Relaxed structures from a DFT study of the N vacancy at the perfect basal screw dislocation in GaN (P63mc)

They can include metastable forms and reference structures, such as a clean host or a free molecule. Learned potentials proposed many of the starting structures, and made any amorphous part.

The defect in the dipole's cell (Ga288N287, charge +3), relaxed in r2SCAN:
575
Lattice="16.6421 -15.5336 1.5917 16.5744 15.5336 -1.592 0 0 12.7345" pbc="T T T"
N 23.271 7.446 -0.712
Ga 10.379 8.056 -0.614
N 12.217 7.445 -0.464
Ga 21.433 8.103 -0.534
N 21.438 10.049 -0.501
Ga 12.228 10.659 -0.46
N 21.418 4.913 -0.45
Ga 12.226 5.492 -0.415
N 17.745 7.461 -0.417
Ga 15.903 8.092 -0.398
N 15.905 10.042 -0.389
Ga 17.745 10.684 -0.392
N 15.911 4.864 -0.324
Ga 17.739 5.517 -0.342
N 17.736 12.633 -0.31
Ga 15.903 13.264 -0.273
N 12.206 2.265 -0.193
N 17.731 2.274 -0.171
Ga 15.888 2.916 -0.165
N 15.924 -0.32 0.12
N 21.367 -0.324 0.091
Ga 17.738 0.329 0.085
Ga 12.236 0.32 0.17
N 3.86 2.281 0.218
Ga 29.747 2.916 0.206
N 17.763 -2.904 0.315
Ga 15.917 -2.27 0.289
N 12.242 -2.915 0.381
Ga 21.438 -2.282 0.41
N 10.429 -0.318 0.372
N 26.018 2.245 0.358
Ga 10.41 -2.261 0.525
N 10.399 -5.493 0.644
Ga 7.609 2.907 0.565
N 7.612 4.864 0.622
Ga 26.047 5.506 0.605
Ga 23.276 -4.927 0.651
N 23.281 -2.918 0.69
Ga 6.7 -4.836 0.927
Ga 24.242 2.881 0.901
N 24.214 4.821 0.927
Ga 24.202 8.102 0.859
N 27.028 -5.516 0.974
N 6.69 -2.886 0.961
Ga 9.445 5.485 0.975
N 9.433 7.452 0.97
Ga 27.019 -2.297 1.133
N 20.507 7.463 1.076
Ga 13.145 8.078 1.135
N 13.146 10.033 1.135
Ga 20.508 10.687 1.108
Ga 4.856 -2.264 1.177
N 9.393 2.255 1.24
N 13.153 4.858 1.199
Ga 20.501 5.526 1.162
N 14.983 7.451 1.193
Ga 18.665 8.101 1.168
N 18.669 10.046 1.188
Ga 14.99 10.67 1.208
N 28.845 -2.912 1.255
Ga 6.644 0.356 1.322
N 20.496 2.275 1.314
N 18.675 4.87 1.252
Ga 14.985 5.501 1.257
N 14.981 12.622 1.305
Ga 18.664 13.27 1.289
N 4.838 -0.314 1.4
N 26.954 -0.33 1.42
N 14.972 2.269 1.441
Ga 13.135 2.91 1.389
Ga 18.646 2.926 1.397
N 32.535 -0.32 1.486
Ga 1.154 0.329 1.498
Ga 28.877 0.318 1.481
N 14.994 -13.267 1.742
N 18.705 -0.316 1.699
Ga 14.992 0.322 1.693
Ga 20.512 0.35 1.679
Ga 18.679 -12.613 1.765
N 13.174 -0.321 1.777
N 28.807 2.256 1.8
N 18.691 -10.662 1.921
Ga 15.012 -10.03 1.927
N 15.004 -2.91 1.896
Ga 13.163 -2.27 1.946
Ga 18.676 -2.271 1.897
Ga 4.795 2.928 1.85
Ga 27.009 2.957 1.913
N 13.169 -10.678 1.991
Ga 20.528 -10.03 2.008
N 15 -8.082 1.993
Ga 18.682 -7.446 2.012
N 18.689 -5.49 1.997
Ga 14.999 -4.859 1.988
N 20.527 -2.899 2.007
Ga 9.442 0.323 1.954
N 6.591 2.251 2.032
N 20.523 -8.076 2.102
Ga 13.163 -7.441 2.056
N 13.164 -5.497 2.068
Ga 20.519 -4.868 2.076
N 9.46 -8.089 2.221
Ga 9.47 -4.845 2.248
N 9.461 -2.9 2.158
N 26.989 4.867 2.163
Ga 6.661 5.487 2.205
Ga 24.238 -7.465 2.317
N 24.244 -5.456 2.305
Ga 24.241 -2.775 2.313
N 7.632 -5.487 2.496
Ga 7.639 -2.247 2.542
Ga 23.282 5.499 2.526
N 23.275 7.439 2.47
Ga 26.133 -4.942 2.569
N 10.39 4.856 2.604
Ga 10.379 8.057 2.586
Ga 21.437 8.102 2.649
N 26.085 -2.936 2.691
N 23.289 2.102 2.654
N 21.459 4.84 2.738
N 12.217 7.446 2.72
N 21.44 10.046 2.682
Ga 12.237 10.65 2.73
N 3.924 -2.898 2.769
N 7.687 -0.305 2.76
Ga 10.377 2.907 2.83
Ga 12.225 5.492 2.768
Ga 17.742 5.509 2.839
N 17.746 7.454 2.765
Ga 15.905 8.088 2.786
N 15.908 10.038 2.796
Ga 17.748 10.68 2.792
Ga 29.797 -2.281 2.869
Ga 21.428 2.901 2.864
N 15.912 4.862 2.859
N 17.741 12.63 2.874
Ga 15.909 13.263 2.913
Ga 3.904 0.343 3.041
N 12.205 2.264 2.989
N 17.733 2.269 3.005
Ga 15.891 2.914 3.015
N 2.078 -0.314 3.064
N 29.793 -0.326 3.054
Ga 31.634 0.323 3.098
Ga 26.429 0.45 3.096
N 17.754 -13.259 3.335
Ga 15.929 -12.617 3.346
N 15.932 -0.321 3.299
N 21.519 -0.344 3.321
Ga 17.749 0.326 3.257
Ga 12.235 0.319 3.352
N 3.86 2.279 3.401
Ga 29.759 2.923 3.399
N 15.93 -10.67 3.506
Ga 17.769 -10.028 3.518
N 17.764 -2.907 3.495
Ga 15.919 -2.271 3.471
N 21.461 -10.65 3.603
Ga 12.259 -10.017 3.602
N 17.763 -8.076 3.598
Ga 15.922 -7.444 3.585
N 15.925 -5.494 3.582
Ga 17.758 -4.861 3.579
N 12.242 -2.916 3.563
Ga 21.444 -2.304 3.604
N 10.427 -0.319 3.554
N 26.073 2.274 3.555
N 12.235 -8.079 3.656
Ga 21.446 -7.468 3.71
N 21.445 -5.506 3.69
Ga 12.238 -4.86 3.664
Ga 10.409 -2.262 3.708
Ga 23.205 0.434 3.684
Ga 7.609 2.906 3.749
Ga 10.397 -7.439 3.799
N 10.399 -5.495 3.826
N 7.611 4.861 3.806
Ga 26.065 5.513 3.798
N 23.299 -8.077 3.888
Ga 23.274 -4.951 3.919
N 23.266 -2.953 3.896
Ga 24.204 8.1 4.042
Ga 6.701 -4.836 4.111
N 6.69 -2.887 4.144
Ga 24.272 2.925 4.116
N 24.229 4.837 4.107
N 27.031 -5.513 4.177
Ga 9.446 5.479 4.161
N 9.436 7.438 4.157
N 20.51 7.448 4.248
Ga 27.059 -2.298 4.344
Ga 20.508 5.506 4.33
Ga 13.145 8.076 4.322
Ga 18.668 8.094 4.348
N 13.149 10.029 4.325
Ga 20.509 10.687 4.291
N 28.871 -2.93 4.434
Ga 4.856 -2.264 4.361
N 9.393 2.254 4.423
N 13.151 4.859 4.382
N 18.677 4.862 4.431
Ga 14.984 5.5 4.438
N 14.983 7.449 4.376
N 18.671 10.041 4.372
Ga 14.992 10.667 4.393
Ga 6.644 0.356 4.505
N 20.489 2.247 4.492
N 14.988 12.617 4.49
Ga 18.665 13.27 4.474
N 27.151 -0.351 4.612
N 4.838 -0.314 4.583
N 14.97 2.268 4.619
Ga 13.133 2.91 4.57
Ga 18.647 2.919 4.57
N 32.544 -0.32 4.675
Ga 1.161 0.329 4.684
Ga 28.969 0.323 4.707
N 15.003 -13.265 4.926
Ga 18.68 -12.612 4.948
N 18.693 -0.328 4.872
Ga 14.99 0.321 4.869
Ga 20.492 0.322 4.875
N 13.173 -0.322 4.957
N 28.84 2.263 4.994
Ga 4.795 2.927 5.034
N 18.691 -10.661 5.105
Ga 15.016 -10.028 5.111
N 15.004 -2.911 5.078
Ga 13.163 -2.27 5.128
Ga 18.675 -2.283 5.082
N 24.349 -0.355 5.121
Ga 9.442 0.322 5.137
N 13.173 -10.672 5.172
Ga 20.528 -10.028 5.196
N 15.001 -8.081 5.177
Ga 13.165 -7.439 5.241
Ga 18.683 -7.446 5.197
N 18.686 -5.491 5.182
Ga 15 -4.859 5.171
N 20.523 -2.906 5.195
N 6.591 2.249 5.216
Ga 27.038 2.942 5.172
N 20.525 -8.075 5.292
N 13.165 -5.496 5.251
Ga 20.516 -4.87 5.268
N 9.461 -2.9 5.341
N 9.465 -8.086 5.407
Ga 9.47 -4.846 5.431
N 26.997 4.862 5.356
Ga 6.66 5.483 5.391
Ga 24.242 -7.476 5.514
N 24.251 -5.509 5.499
Ga 24.266 -2.311 5.457
N 23.273 7.444 5.65
N 7.633 -5.489 5.678
Ga 7.639 -2.248 5.726
Ga 23.27 5.506 5.714
Ga 26.092 -4.883 5.753
N 23.209 2.199 5.803
N 10.39 4.852 5.789
Ga 10.373 8.071 5.765
Ga 21.433 8.101 5.826
N 26.076 -2.916 5.861
N 7.687 -0.306 5.943
N 21.438 4.863 5.921
N 12.212 7.448 5.904
N 17.745 7.455 5.945
N 21.439 10.045 5.864
Ga 12.223 10.656 5.911
N 3.925 -2.899 5.952
Ga 10.377 2.906 6.014
Ga 21.398 2.926 6.048
N 15.909 4.862 6.04
Ga 12.222 5.494 5.952
Ga 17.74 5.51 6.016
Ga 15.905 8.088 5.968
N 15.909 10.037 5.981
Ga 17.748 10.68 5.974
Ga 29.804 -2.288 6.062
Ga 26.126 0.334 6.145
N 17.742 12.629 6.058
Ga 15.91 13.262 6.1
Ga 3.906 0.343 6.226
N 12.205 2.263 6.171
N 17.726 2.267 6.18
Ga 15.885 2.915 6.194
N 2.081 -0.315 6.251
N 29.831 -0.338 6.269
Ga 31.653 0.323 6.299
Ga 17.732 0.325 6.432
N 17.759 -13.258 6.52
Ga 15.934 -12.616 6.533
N 15.92 -0.322 6.477
N 21.46 -0.328 6.517
Ga 12.234 0.318 6.534
Ga 23.261 0.334 6.551
N 3.862 2.278 6.586
Ga 29.77 2.922 6.597
N 15.932 -10.669 6.691
Ga 17.771 -10.026 6.703
N 12.242 -2.915 6.746
N 17.761 -2.909 6.68
Ga 15.916 -2.273 6.655
N 10.427 -0.32 6.736
N 26.012 2.246 6.717
N 21.46 -10.654 6.787
Ga 12.265 -10.018 6.791
N 12.237 -8.079 6.841
N 17.764 -8.076 6.783
Ga 15.923 -7.444 6.77
N 15.924 -5.495 6.766
Ga 12.239 -4.859 6.849
Ga 17.757 -4.862 6.764
Ga 21.455 -2.292 6.788
Ga 21.46 -7.45 6.895
N 21.468 -5.487 6.871
Ga 10.409 -2.262 6.891
Ga 7.61 2.904 6.934
Ga 10.4 -7.436 6.986
N 10.4 -5.493 7.01
N 23.299 -2.89 7.034
N 7.613 4.856 6.99
Ga 26.056 5.514 6.985
N 23.298 -8.089 7.078
Ga 23.303 -4.864 7.06
Ga 24.202 8.102 7.225
N 27.019 -5.502 7.348
Ga 6.701 -4.837 7.293
N 6.691 -2.887 7.328
Ga 24.224 2.933 7.271
N 24.218 4.857 7.287
Ga 9.444 5.484 7.342
N 9.43 7.444 7.337
N 20.504 7.466 7.43
Ga 4.856 -2.264 7.545
Ga 27.039 -2.281 7.507
Ga 20.49 5.529 7.507
Ga 13.143 8.08 7.503
Ga 18.662 8.102 7.531
N 13.144 10.032 7.504
Ga 20.507 10.687 7.474
N 28.859 -2.925 7.616
N 9.394 2.252 7.608
N 13.149 4.859 7.564
N 18.663 4.873 7.614
Ga 14.982 5.502 7.62
N 14.982 7.451 7.559
N 18.668 10.047 7.556
Ga 14.985 10.671 7.574
N 27.058 -0.331 7.707
Ga 6.644 0.355 7.691
N 20.457 2.276 7.675
N 14.978 12.622 7.672
Ga 18.664 13.27 7.659
N 4.838 -0.315 7.769
N 14.968 2.269 7.801
Ga 13.131 2.911 7.753
Ga 18.62 2.932 7.75
N 32.554 -0.323 7.871
Ga 1.165 0.33 7.873
Ga 28.881 0.318 7.853
Ga 20.439 0.348 8.013
N 15.015 -13.264 8.116
Ga 18.683 -12.611 8.133
N 13.168 -0.323 8.14
N 18.657 -0.326 8.052
Ga 14.983 0.321 8.051
N 28.811 2.262 8.167
Ga 4.795 2.928 8.217
N 18.694 -10.659 8.289
Ga 15.018 -10.027 8.298
N 15.001 -2.911 8.261
Ga 13.162 -2.27 8.312
Ga 18.676 -2.28 8.264
N 24.327 -0.321 8.337
Ga 9.444 0.322 8.321
Ga 26.993 2.915 8.324
N 13.178 -10.672 8.361
Ga 20.531 -10.022 8.377
N 15.002 -8.08 8.362
Ga 13.164 -7.441 8.427
Ga 18.687 -7.444 8.38
N 13.163 -5.497 8.436
N 18.692 -5.489 8.365
Ga 14.998 -4.86 8.355
Ga 20.527 -4.863 8.445
N 20.528 -2.9 8.381
N 6.591 2.249 8.401
N 20.53 -8.068 8.472
N 9.462 -2.899 8.525
N 26.987 4.848 8.535
N 9.463 -8.082 8.59
Ga 9.47 -4.845 8.615
Ga 24.252 -2.275 8.647
Ga 6.661 5.485 8.57
Ga 24.237 -7.454 8.688
N 24.244 -5.484 8.668
N 23.269 7.454 8.834
N 7.633 -5.486 8.861
Ga 26.086 -4.867 8.927
Ga 7.64 -2.248 8.91
Ga 23.264 5.516 8.895
Ga 10.374 8.071 8.939
N 26.068 -2.904 9.044
N 23.168 2.327 8.964
N 10.39 4.853 8.97
Ga 21.43 8.108 9.01
N 21.437 10.052 9.048
N 3.924 -2.898 9.136
N 7.689 -0.306 9.127
N 21.418 4.906 9.104
Ga 12.223 5.495 9.135
N 12.213 7.448 9.087
N 17.742 7.462 9.13
Ga 12.22 10.66 9.089
Ga 29.791 -2.279 9.236
Ga 10.378 2.906 9.197
Ga 21.346 2.986 9.222
N 15.905 4.865 9.224
Ga 17.732 5.518 9.201
Ga 15.901 8.092 9.151
N 15.904 10.042 9.163
Ga 17.743 10.685 9.157
N 17.734 12.634 9.242
Ga 26.07 0.32 9.295
Ga 15.899 13.264 9.28
N 2.081 -0.315 9.44
N 29.792 -0.329 9.424
Ga 3.906 0.343 9.412
Ga 23.061 0.481 9.415
N 12.207 2.264 9.357
N 17.715 2.273 9.368
Ga 15.877 2.919 9.379
Ga 31.623 0.322 9.471
Ga 17.711 0.33 9.614
N 17.763 -13.258 9.705
Ga 15.938 -12.615 9.722
N 15.906 -0.323 9.661
N 21.392 -0.312 9.683
Ga 12.237 0.319 9.72
Ga 15.913 -2.272 9.837
N 3.862 2.28 9.771
Ga 29.751 2.917 9.766
N 15.934 -10.668 9.877
Ga 17.772 -10.026 9.887
N 15.924 -5.494 9.949
Ga 17.757 -4.862 9.944
N 12.243 -2.914 9.931
N 17.759 -2.909 9.861
N 10.429 -0.319 9.922
N 25.985 2.241 9.898
N 21.461 -10.653 9.969
Ga 12.253 -10.026 9.974
N 12.233 -8.083 10.024
N 17.764 -8.075 9.964
Ga 15.923 -7.444 9.953
Ga 12.239 -4.858 10.033
Ga 21.459 -2.283 9.972
Ga 21.462 -7.445 10.076
N 21.472 -5.481 10.054
Ga 10.41 -2.261 10.076
Ga 7.61 2.906 10.117
Ga 10.398 -7.434 10.169
N 10.4 -5.491 10.194
Ga 23.306 -4.844 10.231
N 23.306 -2.861 10.246
N 7.612 4.861 10.173
Ga 26.053 5.513 10.161
N 23.299 -8.087 10.254
Ga 24.217 2.948 10.448
Ga 24.201 8.1 10.41
N 27.019 -5.504 10.523
Ga 6.701 -4.836 10.478
N 6.691 -2.886 10.512
N 24.214 4.871 10.469
Ga 9.446 5.482 10.523
N 9.434 7.443 10.517
N 20.501 7.481 10.619
Ga 4.856 -2.264 10.729
Ga 27.029 -2.277 10.682
N 13.151 4.859 10.749
Ga 20.482 5.55 10.697
N 14.982 7.453 10.744
Ga 13.143 8.081 10.685
Ga 18.658 8.108 10.716
N 13.143 10.035 10.686
N 18.666 10.052 10.739
Ga 20.507 10.687 10.659
N 28.853 -2.921 10.797
N 9.394 2.255 10.792
N 18.659 4.881 10.798
Ga 14.984 5.503 10.807
Ga 14.984 10.673 10.758
Ga 18.663 13.27 10.84
N 27.035 -0.326 10.882
Ga 6.646 0.356 10.874
N 20.448 2.291 10.86
Ga 13.134 2.91 10.939
Ga 18.611 2.94 10.937
N 14.969 12.626 10.858
N 4.84 -0.314 10.953
N 32.53 -0.32 11.049
Ga 28.856 0.319 11.014
N 14.972 2.27 10.992
Ga 1.15 0.328 11.054
N 18.631 -0.326 11.231
Ga 14.99 0.322 11.243
Ga 20.395 0.364 11.193
N 15.001 -13.264 11.294
Ga 18.683 -12.611 11.319
N 13.172 -0.321 11.328
N 28.803 2.262 11.345
N 15.003 -2.91 11.447
Ga 18.668 -2.279 11.444
Ga 4.796 2.929 11.401
N 13.172 -10.675 11.543
N 18.693 -10.66 11.473
Ga 15.013 -10.029 11.48
N 15 -8.081 11.545
N 18.687 -5.489 11.547
Ga 14.999 -4.859 11.539
Ga 13.163 -2.269 11.497
Ga 9.444 0.323 11.506
Ga 26.984 2.912 11.484
Ga 20.53 -10.024 11.557
N 20.527 -8.07 11.65
Ga 13.162 -7.444 11.609
Ga 18.684 -7.444 11.562
N 13.164 -5.498 11.62
Ga 20.518 -4.866 11.618
N 20.522 -2.903 11.557
N 6.592 2.251 11.584
N 9.462 -2.899 11.709
N 26.982 4.846 11.715
N 9.463 -8.082 11.772
N 24.249 -5.494 11.839
Ga 9.469 -4.845 11.8
Ga 6.662 5.488 11.755
Ga 24.24 -7.466 11.859
Ga 24.282 -2.29 11.876
N 24.428 -0.396 11.903
N 7.632 -5.487 12.047
Ga 26.097 -4.886 12.106
Ga 7.64 -2.247 12.093
N 23.17 2.346 12.128
Ga 23.269 5.504 12.083
N 26.091 -2.936 12.239
N 10.39 4.857 12.156
N 3.923 -2.897 12.32
N 7.689 -0.305 12.311
Ga 29.779 -2.283 12.415
Ga 10.378 2.908 12.382
Ga 21.349 2.999 12.401
Ga 26.084 0.328 12.508
Ga 22.993 0.502 12.48
N 2.078 -0.314 12.617
N 29.753 -0.328 12.608
Ga 3.904 0.344 12.592
Ga 31.607 0.32 12.654
N 17.755 -13.259 12.887
Ga 15.928 -12.619 12.9
N 15.93 -10.671 13.059
Ga 17.769 -10.027 13.069
N 17.763 -8.076 13.148
Ga 15.922 -7.444 13.136
N 15.926 -5.494 13.133
Ga 17.758 -4.859 13.13
N 21.462 -10.649 13.152
Ga 12.249 -10.029 13.154
N 12.232 -8.085 13.208
N 21.447 -5.498 13.234
Ga 12.238 -4.859 13.216
Ga 21.449 -7.463 13.258
N 23.3 -8.075 13.438
Ga 10.397 -7.437 13.351
